Simulation summary

4H-SiC, Al replacing Si, 4H polytype, Si(h) site, q = -1, no phonon-carrier scattering, defect concentration 1×10²⁰ cm⁻³ by r2SCAN + T-matrix and Boltzmann transport (remark: this method missed its lab check on dopants that give free carriers; the defect's scattering is probably a little low) => mean phonon-defect scattering rate from the force-constant change alone (2 THz) 0.011 ns⁻¹, mean phonon-defect scattering rate from the force-constant change alone (3 THz) 0.054 ns⁻¹, mean phonon-defect scattering rate from the force-constant change alone (4 THz) 0.18 ns⁻¹, mean phonon-defect scattering rate from the force-constant change alone (6 THz) 1.6 ns⁻¹, mean phonon-defect scattering rate from the force-constant change alone (8 THz) 14 ns⁻¹, mean phonon-defect scattering rate from the force-constant change alone (12 THz) 23 ns⁻¹
gas-phase reaction SiCl3(acac) → SiCl3 + acac, acac: acetylacetonato by PBE0-D3(BJ) => shortest Si-O distance to the leaving ligand in the reactant 1.719 Å, longest Si-O distance to the leaving ligand in the reactant 1.869 Å, total Wiberg-Mayer bond order to the leaving ligand 1.02, Bader charge on the leaving ligand in the reactant -0.81 e, electronic dissociation energy to unrelaxed fragments 499 kJ/mol